crystal  symmetry  system  theory  result
In2AlGa2As4Bi  C2221  -  DFT-r2SCAN  enthalpy of formation -0.32 eV/atom
Sc$_{3}$Mg$_{5}$  #65  Sc-site Ta (14-fold site), 1 in every 12 substituted  DFT-r2SCAN  DOS within ~0.4 eV of E$_{F}$ 0.765 states/eV per atom